DFT results

When Zn2Cu9Ge in No. 123 is calculated with MACE-MPA-0 (machine-learned potential), the average volume per atom is 12.6 Å3/atom.